At the r²SCAN+rVV10 level, Tb5HgSe4 (space group I4/m) shows an enthalpy of formation of -1.80 eV/atom.
According to r²SCAN, the (02-21) surface of Pt3Be2 (space group P-3m1) has an E_surf of 2.22 J/m2.
According to r²SCAN+rVV10, Sc2IrAg (331) (space group Fm-3m) has an E_surf of 1.67 J/m2.
At the r²SCANh level, Y8Sc18SnN27 (space group P-3m1) shows a net magnetic moment μ of 0.00 μB per atom.
According to G0W0 from r²SCAN (with r²SCAN's spin-orbit coupling added), Zr3SnO8 (space group P-43m) has a theoretical direct bandgap E_g,dir (G0W0 with SOC) of 6.12 eV and a theoretical difference between the direct and fundamental band gaps (G0W0+SOC) of 0.05 eV.
According to r²SCAN+U, Gd2Mo4O15 (space group P-1) has an enthalpy of formation of -2.47 eV/atom.
At the r²SCAN level, xenotime-type holmium arsenate shows a shear modulus μ of 64 GPa and a Young's modulus of elasticity of 168 GPa.
At the r²SCAN level, the (10-11) surface of AcAu4Zn6 (space group P-6m2) shows an E_surf of 1.05 J/m2.
According to the study of a defect (r²SCAN, against HSE06's band edges), Mo on Ag's site in chalcopyrite AgInS2 (space group I-42d) has a defect formation energy at mid-gap under the most favorable growth conditions of 3.05 eV.
At the r²SCAN+rVV10 level, Tm2(CN2)3 (space group R-3c) (remark: 4f moments left out) shows a net magnetic moment μ of 0.00 μB per atom.
According to r²SCAN+U, Ca16Cr15AsO48 (space group P-1) (remark: the magnetic order is undecided) has a net magnetic moment μ of 0.01 μB per atom.
According to r²SCAN, the (001) surface of CaPb2O3 (space group Pnma) has an E_vac − E_VBM of 4.63 eV.